[hybrid DFT (HSE06)] ordered Hf0.5Zr0.5O2 in P-1, No. 2, P on the Zr site, atomically ordered alloy: distance from the P atom to its nearest neighbour, O (charge +1) = 1.54 Å, displacement of the P atom from the lattice site (charge +1) = 0.67 Å, distance from the P atom to its nearest neighbour, O (charge -1) = 1.64 Å, displacement of the P atom from the lattice site (charge -1) = 0.58 Å
[DFT (r2SCAN)] wurtzite BeO in P63mc, P on Be's site: distance from the P atom to its nearest neighbour, O (charge -1) = 1.90 Å, displacement of the P atom from the lattice site (charge -1) = 0.43 Å, distance from the P atom to its nearest neighbour, O (charge -2) = 1.70 Å, displacement of the P atom from the lattice site (charge -2) = 0.77 Å, distance from the P atom to its nearest neighbour, O (charge -3) = 1.84 Å, displacement of the P atom from the lattice site (charge -3) = 0.85 Å
[hybrid DFT (HSE06)] ceria (cerium dioxide), P on the Ce site (remark: this charge state isn't settled): distance from the P atom to its nearest neighbour, O (charge +1) = 1.57 Å, displacement of the P atom from the lattice site (charge +1) = 0.00 Å, distance from the P atom to its nearest neighbour, O (charge 0) = 1.57 Å, displacement of the P atom from the lattice site (charge 0) = 0.00 Å
[hybrid DFT (HSE06)] C-type yttria, P on the Y site, Wyckoff position 24d, coordinated by 6 O at an average distance of 2.28 Å: distance from the P atom to its nearest neighbour, O (charge +2) = 1.56 Å, displacement of the P atom from the lattice site (charge +2) = 0.43 Å, distance from the P atom to its nearest neighbour, O (charge 0) = 1.66 Å, displacement of the P atom from the lattice site (charge 0) = 0.47 Å
[hybrid DFT (HSE06)] anatase titanium dioxide, P on the Ti site: distance from the P atom to its nearest neighbour, O (charge +1) = 1.70 Å, displacement of the P atom from the lattice site (charge +1) = 0.00 Å
[DFT (r2SCAN)] YAG (Y3Al5O12) in Ia-3d, P on O's site: distance from the P atom to its nearest neighbour, O (charge +5) = 1.59 Å, displacement of the P atom from the lattice site (charge +5) = 1.67 Å, distance from the P atom to its nearest neighbour, O (charge +3) = 1.61 Å, displacement of the P atom from the lattice site (charge +3) = 0.92 Å, distance from the P atom to its nearest neighbour, O (charge +1) = 1.78 Å, displacement of the P atom from the lattice site (charge +1) = 0.68 Å
[DD-RSH-CAM] indium gallium zinc oxide (ZnInGaO4) in R3m, No. 160, P in an interstitial position (remark: this charge state isn't settled): distance from the P atom to its nearest neighbour, O (charge +5) = 1.52 Å, distance from the P atom to its nearest neighbour, O (charge +3) = 1.61 Å, distance from the P atom to its nearest neighbour, O (charge +1) = 1.63 Å
[hybrid DFT (HSE06)] zincite (zinc oxide), P on the O site (remark: this charge state isn't settled): distance from the P atom to its nearest neighbour, O (charge +1) = 1.74 Å, displacement of the P atom from the lattice site (charge +1) = 1.24 Å, distance from the P atom to its nearest neighbour, Zn (charge 0) = 2.23 Å, displacement of the P atom from the lattice site (charge 0) = 0.07 Å, distance from the P atom to its nearest neighbour, Zn (charge -1) = 2.19 Å, displacement of the P atom from the lattice site (charge -1) = 0.04 Å